[r²SCAN] TaGaCo2 [I4/mmm]: density = 11.85 g/cm³, mean distance to the nearest neighbour = 2.560 Å, mean distance from Co to its 12 nearest neighbours = 2.692 Å, mean distance from Ga to its 12 nearest neighbours = 2.692 Å
[AM05] Na₂LaO₆I [R-3], +1% equibiaxial strain in (11-20): calculated band gap = 2.68 eV
[MACE-MPA-0 (machine-learned potential)] Ga₄Al₃Sb₄As₃ [R3m]: volume = 27.0 Å³ per atom
[HSE06] HgMg₂S₂Se [R3m]: lowest optical phonon at the zone centre (negative if imaginary) = 39.42 cm⁻¹
[r²SCAN] RhCu₂Al [I4/mmm]: density of states within about 0.2 eV of the Fermi level = 0.457 states/eV per atom, mean Fermi velocity = 6.088 10⁵ m/s, Drude plasma energy (mean over directions) = 6.378 eV, Drude plasma energy (in the basal plane) = 6.278 eV, Drude plasma energy (along c) = 6.574 eV, resistivity times mean free path, ρλ (mean over directions) = 8.242 10⁻¹⁶ Ω m²
[PET-OMat-S (machine-learned potential)] CaN₆ [P2₁/m]: volume = 14.7 Å³ per atom
[LDA] TiSb₂O₆F₂ [P-3]: shear modulus (Hill average) = 12.78 GPa, Young's modulus (Hill average) = 34.33 GPa, elastic constant C11 = 65.52 GPa, elastic constant C12 = 27.96 GPa, elastic constant C13 = 23.58 GPa
[r²SCAN] TaGeSi [P4/mmm]: resistivity from phonons at 300 K (in the basal plane) = 9.857 μΩ cm, resistivity from phonons at 300 K (along c) = 14.48 μΩ cm, electron-phonon coupling constant λ = 0.290, electrons' mean free path at 300 K = 13.09 nm; vs expt.: TaGeSi (P6222): resistivity = 60 μΩ cm (298 K)
[GAM] CsAg₂Cl₃ [Immm]: bulk modulus = 23 GPa
[optPBE-vdW] CaPtAu₂ [P4/mmm]: formation energy = -0.63 eV per atom
[r2SCAN+SOC] Ca₄IrRh₃Ag₂ [Cm]: density of states within about 0.4 eV of the Fermi level = 0.623 states/eV per atom, energy of mixing from Ca2Rh2Ag and Ca2Ir2Ag in the Immm structure = 7.701 meV/atom
[PBEsol] Sc2AgGa [P4/mmm]: formation energy = -0.49 eV per atom